When MnFe2Co3 [P-3m1] is calculated with DFT-r2SCAN, the density is 8.27 g/cm^3, the energy above the convex hull of competing phases is -5 meV per atom, the crystal binding energy relative to isolated atoms is 4.68 eV atom⁻¹ and the DOS at the Fermi level is 0.15 per eV per atom. We ran DFT-r2SCAN on CsH (cesium hydride) [Ibam] and found that its net magnetization is 0.00 μ_B/atom.